Simulation summary

* clean Mo(110) surface, B atom (in BH2; bonded to 2 H, and to 4 Mo of the surface) of the adsorbed product of the step BH3 → BH2* + H*, at a coverage of 0.89/nm²: RPBE ΔSCF on r2SCAN+rVV10 geometries (remark: its lab check passed, but had no case like this; the product may have lower forms) B 1s core-level binding energy relative to EF (calibrated against one experimental peak) 188.52 eV
* V_O defect in the interface region of a-Al2O3 on a-InGaZnO4, 2.4 Å into the amorphous InGaZnO4 from interface 1, total charge +2, reaction: H in the O vacancy + H on a nearby anion → the vacancy + H2: HSE06 (remark: one path at one site in one model; not checked against measurements) Ea,rev 0.26 eV
* a single Si adatom on bare Si(100), with buckled dimers (p(2×2)): transition-state theory on PBEsol with r2SCAN+rVV10's prefactor (remark: the same calculation in r2SCAN+rVV10 missed its lab check on barriers; probably depends on the cell's size) k_hop,2 per path, second-easiest direction (T = 25 °C) 1.1e-06 s⁻¹, k_hop,2 per path, second-easiest direction (T = 100 °C) 0.0078 s⁻¹, k_hop,2 per path, second-easiest direction (T = 250 °C) 200 s⁻¹, k_hop,2 per path, second-easiest direction (T = 400 °C) 56000 s⁻¹
* zinc-blende GeSi, cobalt substituting for germanium, modeled as ordered, q = -1 defects at 1E20/cm³, no phonon scattering by electrons or holes: r2SCAN + T-matrix and Boltzmann transport (remark: this method missed its lab check on dopants that give free carriers; rough, as its electronic state depends on the k-points; the real, disordered material conducts heat much less well; rough, as its distortion may be an artifact of one k-point) κL (300 K, defect mass perturbation only) 121 W m⁻¹ K⁻¹, lattice thermal conductivity κL at 300 K including only the force-constant perturbation of the defect 34.3 W m⁻¹ K⁻¹
* hydroxylated anatase TiO2(001) with 4.7 terminal OH/nm², etch step *Ti + *OH + HBr(g) → *Ti-Br + H2O(g) (HBr turning OH into H2O), surface unit cell of 1.28 nm²: rev-vdW-DF2//r2SCAN+rVV10 (remark: not checked against measurements; a better way to the gas may need less) energy of the desorbed gaseous product relative to its adsorbed state 1.64 eV
* HNMe2 adsorbed on amorphous SiO2 with 2.1 OSiMe3 and 2.1 OH per nm², molecularly adsorbed at 0.69 per nm²: r2SCAN+rVV10 (remark: not checked against measurements; distant slab atoms move, so it may depend on the cell's size; one small patch, and a learned potential made the glass; the surface is metastable, as it has a lower form) energy of adsorption, negative when adsorption is favorable -0.90 eV
* hexagonal Ru (#194), Ru-site Al at the energy barrier top for 1/3[1-100] shear on (0001): r2SCAN Bader charge on Al at the site closest to the fault plane 1.92 e, shortest interatomic distance from Al at the site adjacent to the fault plane (closest site) 2.628 Å, Bader charge on Al in the bulk-like region far from the fault 2.06 e, shortest interatomic distance to Al at a site far from the fault 2.665 Å, relaxation volume Ω_rel in the bulk-like region distant from the fault 0.6 Å3
* gas-phase dissociative ionization e⁻ + MoOCl(NEt2) → MoOCl⁺ + NEt2 + 2 e⁻: ωB97M-V//ωB97X-D3(BJ) (remark: not checked against measurements; a ground state's spin is unsure) thermochemical reaction threshold ΔE(0 K) 11.59 eV
* CH2CCCHCHCHCC(ads) on IrAl(110) with Al/Ir termination: optB88-vdW//rev-vdW-DF2 (remark: the same calculation in rev-vdW-DF2 missed its lab check) formation energy with CH4(g) and H2(g) as reference states 9.99 eV
* gaseous SnCl4(NH3)⁻, doublet, anion of: amminetetrachlorotin: ωB97X-D3(BJ) charge on the Sn atom from Hirshfeld population analysis (HPA) 0.33 e, Hirshfeld atomic charge of each Cl -0.39 e, Hirshfeld partial charge of the ammonia ligand 0.22 e, Hirshfeld spin population on the Sn atom 0.48, Hirshfeld ρs per Cl atom 0.13, Hirshfeld spin population of the ammine ligand 0.00
* gaseous NS, name: nitrogen monosulfide: binary-encounter-Bethe (BEB) theory on Hartree-Fock orbitals with an ωB97M-V threshold (remark: not checked against measurements) maximum of the total ionization cross section σ_ion(E) for electron collisions 4.65 Å², energy of the electron-impact ionisation cross-section maximum 74 eV
* amorphous Si3N4 film surface with NH2 and NH site densities of 4.3 and 4.3 nm⁻², respectively, bis(ethylcyclopentadienyl)ruthenium adsorbed on a full inhibitor layer of HCOOH (bound by HCOOH + NH2* → CHO2* + NH3; 4.3 per nm²), 1.16 nm² surface unit cell: ωB97M-V//r2SCAN+rVV10 (remark: not checked against measurements; one patch of a glass that a learned potential made; the slab has a lower form) non-dissociative adsorption energy (negative if bound) -1.24 eV
* H2 on 1L h-BN, free-standing, molecularly adsorbed at 0.74 per nm²: r2SCAN+rVV10 minimum nonbonded H(ads)···B(surf) distance 3.12 Å, largest adsorption-induced change in H-H bond length 0.002 Å
* one N atom replacing one O atom in a-InGaZnO4, EF = EC, μ = ½E(N2) and ½E(O2), site with original d(O–Ga) = 1.82 Å, d(O–Zn) = 2.01 Å, d(O–In) = 2.11 Å: HSE06 (relaxed in HSE06) (remark: a learned potential made the glass; not checked against measurements, and a related check on crystals missed; one site in one model) E_form, charge state +1 5.37 eV, E_form, charge state 0 4.68 eV, E_form, charge state -1 3.40 eV
* Ca–Co pair (neutral atoms, isolated), spin treatment: unrestricted, state: lowest found: scalar-relativistic ωB97M-V (remark: unlike r2SCAN's) number of unpaired electrons (nα − nβ) at r = 0.4 Å 1
* the gas-phase ion-pair formation e⁻ + tBuCOOH → (CH3)3CCO⁺ + OH⁻ + e⁻, parent molecule: pivalic acid: PBE0-D3(BJ)//ωB97X-D3(BJ) (remark: not checked against measurements) thermochemical reaction threshold ΔE(0 K) 9.47 eV
* Pca2_1 Hf0.5Zr0.5O2 (011) slab in vacuum (8 cation layers), polar axis along c, alternating Hf/Zr layers, substitution of 2 Cl for one O, 1 per face per 37 Å² cell, face polarity labels taken from the as-cut slab: r2SCAN+rVV10 (remark: not checked against measurements; the film left that phase as it relaxed, and what it became depends on the search) effective coordination number (ECN) in cation layer 1, counting from the positively polarised face 5.8, effective coordination number (ECN) in cation layer 2, counting from the positively polarised face 6.9, effective coordination number (ECN) in cation layer 3, counting from the positively polarised face 6.4, effective coordination number (ECN) in cation layer 4, counting from the positively polarised face 6.4, effective coordination number (ECN) in cation layer 5, counting from the positively polarised face 6.4, effective coordination number (ECN) in cation layer 6, counting from the positively polarised face 6.4
* carbon substituted for silicon at the (101) twin boundary in MnP-structured NiSi, 1.98 at/nm² of solute: LAK + Landauer transport (remark: the same calculation in r2SCAN missed its lab check on pure metals' clean boundaries; a lower structure may exist; may not be converged) additional specific resistance due to the solute 0.78 fΩ m², specific resistance (resistance × area) 2.54 fΩ m², mean electron reflectance 61.1 %, Landauer conductance per unit area 0.2408 ×10¹⁵ S/m²
* interstitial Cd in amorphous Al2O3, charge state q = +1, electron chemical potential at midgap, average over the cells' most stable sites: r2SCAN+rVV10 on r2SCAN geometries (remark: not checked against measurements; a learned potential made the glass) incorporation energy with respect to bulk Cd 1.70 eV, solution energy referenced to the isolated Cd atom 0.37 eV
* Ti(CH3NCH2)(N(CH3)2)Cl2 adsorbed on Al-terminated γ-TiAl(110): rev-vdW-DF2 shortest interfacial Cl–Al bond, adsorbate Cl to surface Al 2.42 Å, largest Ti-N bond length inside the adsorbate 2.28 Å, largest C-N bond length inside the adsorbate 1.48 Å, largest Ti-Cl bond length inside the adsorbate 2.42 Å
* dissociation of adsorbed Rh(CO) into Rh* and CO* on Rh(211): rev-vdW-DF2 (remark: this method puts whole depositions too far uphill) ΔrE for separately adsorbed species -0.03 eV
* GaAs (P63mc), I2 stacking fault on (0001), repeated every 53 Å: r2SCAN (remark: not checked against measurements; a shift away from the gap comes only from the repetition) calculated bandgap narrowing 0.003 eV, valence-band offset relative to the perfect crystal (positive when the edge is higher) -0.008 eV, ΔEc relative to the perfect crystal (positive = higher in energy) -0.011 eV
* wurtzite Al0.67Sc0.33N with Be on 2.08% of the cation sites and O on 2.08% of the anion sites, relaxed lattice parameters and positions (zero stress), one Al31Sc16BeN47O SQS, no configurational averaging: HSE06 on r2SCAN+rVV10 geometries (remark: this method missed its lab check) calculated bandgap (counting any defect levels) 4.57 eV
* AlN(0001) with 0.75 ML OH and 0.25 ML H2O on the top-layer Al atoms, band of the scissor of OH2 bonded to Al (the lower in wavenumber of 2 such; 2 modes per cell), 1.0 nm² supercell: PBEsol (remark: the slab has an unscreened polarization field) intensity-weighted centroid of the harmonic frequencies 1456 1/cm